Simulation summary

Experimentally, TiBaO3 (P4mm) at ambient pressure has a band gap of 3.3 eV. When tetragonal perovskite TiBaO3 (at 5 GPa) is calculated with DFT-HSE06, the theoretical energy gap is 3.24 eV.

We ran SevenNet-0 (machine-learned potential) on CuMgO2 [Pmn2_1] and found that its VRH shear modulus G is 22.61 GPa and its E_Hill is 63.46 GPa.

When Zn9Co2K [P6/mmm] (at 9 GPa) is calculated with AM05, the near-Fermi-level density of states (DOS, window half-width ≈ 0.4 eV) is 0.672 states/eV per atom.

When a sheet of NbMoS4 is calculated with DFT (LDA), the WF is 6.21 eV.

When PdAgCo2 [P2/m] (+1% uniaxial strain along [001]) is calculated with DFT-PBEsol, the maximum first-shell bond length around silver is 2.675 Å and the mean transverse normal strain is -0.317 %.

We ran DFT (LDA) on In3NPAs [P3m1] and found that its D_calc is 5.806 g/cc, its avg. NN distance rNN is 2.356 Å, its cell parameter a is 3.941 Å, its c-axis length is 9.873 Å and its mean first-shell distance ⟨R⟩ for the In site is 2.429 Å.

When InAsO4 [P3_121] is calculated with HSE06@PBE, the theoretical energy gap is 4.18 eV.

We ran BLYP on an atomically thin sheet of BiAs5Se2Te7 (on the lattice of BiSb5Se2Te7) and found that its VBM depth below vacuum is 4.99 eV.

We ran PBE+D3(BJ) on As2OTe2 [P4/nmm] (at 2 GPa) and found that its theoretical energy gap is 0.00 eV.

When YScSi2O7 [C2] is calculated with DFT-PBEsol (remark: doubtful), the formation enthalpy is -3.28 eV atom⁻¹.

We ran DFT-PBEsol on MoSnSe2Te2 [P-6m2] (remark: doubtful: it includes the strain energy of another functional's geometry) and found that its formation enthalpy is -0.30 eV atom⁻¹.

We ran DFT-PBEsol on Ru2CoHf3B3 [Amm2] (+1% biaxial strain in the (100) plane) and found that its maximum first-shell bond length around hafnium is 2.805 Å and its strain component in the direction normal to (100) is -0.750 %.